Simulation summary

amorphous In-Ga-Zn oxide (In:Ga:Zn = 3:1:1), O atom (bonded to 1 In and 2 Ga at 1.88 to 2.15 Å), defect-free, quenched sample 6 by HSE06 on r2SCAN geometries (remark: such values missed their lab check; a learned potential made the glass; the sign means little, as η is near 1) → quadrupole coupling C_Q of ¹⁷O 4.98 MHz
amorphous In-Ga oxide (In:Ga = 1:5), O atom (bonded to 1 In and 1 Ga at 1.79 to 2.06 Å), defect-free, quenched sample 4 by r2SCAN meta-GGA (remark: such values missed their lab check; a learned potential made the glass) → quadrupole coupling C_Q of ¹⁷O 5.54 MHz, field-gradient asymmetry η 0.29
amorphous Ga-Zn oxide (Ga:Zn = 1:1), O atom (bonded to 2 Ga and 1 Zn; 1.71 Å from the defect) at interstitial H (charge -1; as a hydroxyl; nearest metals Zn at 2.4 Å, Ga at 2.5 Å, Ga at 2.6 Å, Zn at 2.7 Å and Ga at 3.0 Å) by HSE06 on r2SCAN geometries (remark: such values missed their lab check; a learned potential made the glass; metals trap two of the electrons; includes a lasting rearrangement of the glass) → quadrupole coupling C_Q of ¹⁷O 4.00 MHz
amorphous In-Ga-Zn oxide (In:Ga:Zn = 3:2:1), O atom (bonded to 2 In and 1 Ga; to 3 In and 1 Ga without the defect; 2.82 Å from the defect) at interstitial H (charge -1; as a hydroxyl; nearest metals Ga at 2.4 Å, In at 2.5 Å, In at 2.8 Å, In at 3.0 Å and In at 3.6 Å) by LAK on r2SCAN geometries (remark: such values missed their lab check; a learned potential made the glass; it may ionize in a larger cell; metals trap two of the electrons, and in HSE06 such forms are almost never as stable as charge +1; the sign means little, as η is near 1) → quadrupole coupling C_Q of ¹⁷O -2.62 MHz
a-In-Zn-O (cation ratio In:Zn = 1:2), O atom (bonded to 1 In and 3 Zn; 3.30 Å from the defect) at an O vacancy holding two H (charge 0; as two H on metals; the missing O was bonded to 1 In and 3 Zn; nearest metals Zn at 1.9 Å, Zn at 2.0 Å, In at 2.1 Å, Zn at 2.7 Å and Zn at 2.9 Å) by r2SCAN meta-GGA (remark: such values missed their lab check; a learned potential made the glass) → quadrupole coupling C_Q of ¹⁷O 0.97 MHz, field-gradient asymmetry η 0.86
a-Ga-Zn-O (cation ratio Ga:Zn = 2:1), O atom (bonded to 2 Ga and 1 Zn; 3.94 Å from the defect) at an O vacancy (charge +2; the missing O was bonded to 2 Ga and 1 Zn; nearest metals Zn at 1.8 Å, Ga at 2.1 Å, Ga at 2.6 Å, Zn at 3.0 Å and Ga at 3.3 Å) by r2SCAN meta-GGA (remark: such values missed their lab check; a learned potential made the glass) → quadrupole coupling C_Q of ¹⁷O 3.99 MHz, field-gradient asymmetry η 0.27
a-In-Zn-O (cation ratio In:Zn = 2:1), O atom (bonded to 4 In at 2.18 to 2.23 Å), melt-quench model no. 3, without defects by r2SCAN meta-GGA (remark: such values missed their lab check; a learned potential made the glass) → quadrupole coupling C_Q of ¹⁷O -1.71 MHz, field-gradient asymmetry η 0.60
amorphous In-Ga-Zn-O (In:Ga:Zn = 1:4:1), O atom (bonded to 2 In and 1 Ga at 1.81 to 2.23 Å), melt-quench model no. 3, without defects by r2SCAN meta-GGA (remark: such values missed their lab check; a learned potential made the glass) → quadrupole coupling C_Q of ¹⁷O 5.42 MHz, field-gradient asymmetry η 0.53
a-InGaZnO$_{4}$, O atom (bonded to 1 In, 1 Ga and 1 Zn; 3.93 Å from the defect) at an O vacancy holding one H (charge -1; as H on metal; the missing O was bonded to 3 In and 1 Zn; nearest metals In at 2.1 Å, In at 2.1 Å, In at 2.4 Å, Zn at 2.4 Å and Zn at 3.0 Å) by r2SCAN meta-GGA (remark: such values missed their lab check; a learned potential made the glass; it may ionize in a larger cell; metals trap two of the electrons, and in HSE06 such forms are almost never as stable as charge +1) → quadrupole coupling C_Q of ¹⁷O 3.51 MHz, field-gradient asymmetry η 0.50
a-In-Ga-O (cation ratio In:Ga = 1:1), O atom (bonded to 2 In and 1 Ga; 2.90 Å from the defect) at interstitial H (charge -1; as H on metal; nearest metals In at 1.8 Å, In at 2.1 Å, Ga at 2.7 Å, In at 3.2 Å and Ga at 3.4 Å) by LAK on r2SCAN geometries (remark: such values missed their lab check; a learned potential made the glass; usually not the lowest form at this charge; includes a lasting rearrangement of the glass) → quadrupole coupling C_Q of ¹⁷O 4.52 MHz
amorphous In-Zn oxide (In:Zn = 5:1), O atom (bonded to 3 In and 1 Zn at 1.97 to 2.39 Å), defect-free, quenched sample 3 by HSE06 on r2SCAN geometries (remark: such values missed their lab check; a learned potential made the glass) → quadrupole coupling C_Q of ¹⁷O -2.37 MHz
a-In-Ga-O (cation ratio In:Ga = 1:2), O atom (bonded to 2 In and 1 Ga; 3.46 Å from the defect) at an O vacancy with one H 2.7 Å away (charge -1; as H on metal; the missing O was bonded to 1 In and 2 Ga; the metals nearest to the vacant site are Ga at 0.8 Å, In at 2.3 Å, Ga at 2.8 Å, Ga at 3.2 Å and Ga at 3.5 Å) by r2SCAN meta-GGA (remark: such values missed their lab check; a learned potential made the glass; metals trap two of the electrons, and in HSE06 such forms are almost never as stable as charge +1) → quadrupole coupling C_Q of ¹⁷O 4.19 MHz, field-gradient asymmetry η 0.41
amorphous In2O3, O atom (bonded to 4 In; 3.63 Å from the defect) at an O vacancy holding two H (charge +2; as one H on metal and a hydroxyl; the missing O was bonded to 4 In; nearest metals In at 2.1 Å, In at 2.1 Å, In at 2.4 Å, In at 2.6 Å and In at 3.5 Å) by LAK on r2SCAN geometries (remark: such values missed their lab check; a learned potential made the glass) → quadrupole coupling C_Q of ¹⁷O 4.04 MHz
amorphous In-Ga oxide (In:Ga = 2:1), O atom (bonded to 2 In and 2 Ga at 1.89 to 2.37 Å), defect-free, quenched sample 8 by r2SCAN meta-GGA (remark: such values missed their lab check; a learned potential made the glass; the sign means little, as η is near 1) → quadrupole coupling C_Q of ¹⁷O -2.58 MHz, field-gradient asymmetry η 0.93
amorphous In-Ga-Zn-O (In:Ga:Zn = 2:1:3), O atom (bonded to 1 In, 1 Ga and 1 Zn; to 2 In, 1 Ga and 1 Zn without the defect; 1.70 Å from the defect) at interstitial H (charge -1; as a hydroxyl; nearest metals Zn at 2.4 Å, Zn at 2.5 Å, Ga at 2.5 Å, In at 2.8 Å and Ga at 3.0 Å) by LAK on r2SCAN geometries (remark: such values missed their lab check; a learned potential made the glass; metals trap two of the electrons, and in HSE06 such forms are almost never as stable as charge +1; includes a lasting rearrangement of the glass) → quadrupole coupling C_Q of ¹⁷O 2.01 MHz
a-In-Zn-O (cation ratio In:Zn = 1:3), O atom (bonded to 4 Zn at 1.90 to 2.07 Å), melt-quench model no. 5, without defects by r2SCAN meta-GGA (remark: such values missed their lab check; a learned potential made the glass; the sign means little, as η is near 1) → quadrupole coupling C_Q of ¹⁷O 1.99 MHz, field-gradient asymmetry η 1
a-In-Zn-O (cation ratio In:Zn = 1:5), O atom (bonded to 2 In and 2 Zn; 3.25 Å from the defect) at interstitial H (charge -1; as H on metal; nearest metals Zn at 1.7 Å, In at 1.9 Å, Zn at 2.7 Å, Zn at 2.8 Å and Zn at 3.0 Å) by r2SCAN meta-GGA (remark: such values missed their lab check; a learned potential made the glass; usually not the lowest form at this charge; includes a lasting rearrangement of the glass) → quadrupole coupling C_Q of ¹⁷O 2.83 MHz, field-gradient asymmetry η 0.75
a-Ga-Zn-O (cation ratio Ga:Zn = 5:1), O atom (bonded to 3 Ga; 3.81 Å from the defect) at an O vacancy (charge +2; the missing O was bonded to 3 Ga; nearest metals Ga at 1.9 Å, Ga at 2.8 Å, Ga at 2.9 Å, Ga at 3.1 Å and Ga at 3.6 Å) by r2SCAN meta-GGA (remark: such values missed their lab check; a learned potential made the glass; includes a lasting rearrangement of the glass) → quadrupole coupling C_Q of ¹⁷O 5.37 MHz, field-gradient asymmetry η 0.26
amorphous In-Ga-Zn-O (In:Ga:Zn = 1:3:2), O atom (bonded to 1 In, 1 Ga and 1 Zn; 3.25 Å from the defect) at an O vacancy (charge +2; the missing O was bonded to 2 Ga; nearest metals Ga at 1.6 Å, Ga at 2.7 Å, Zn at 2.8 Å, Ga at 3.1 Å and In at 3.5 Å) by HSE06 on r2SCAN geometries (remark: such values missed their lab check; a learned potential made the glass; includes a lasting rearrangement of the glass) → quadrupole coupling C_Q of ¹⁷O 4.80 MHz
a-Ga$_{2}$O$_{3}$, O atom (bonded to 3 Ga at 1.89 to 1.99 Å), melt-quench model no. 7, without defects by r2SCAN meta-GGA (remark: such values missed their lab check; a learned potential made the glass) → quadrupole coupling C_Q of ¹⁷O 2.33 MHz, field-gradient asymmetry η 0.84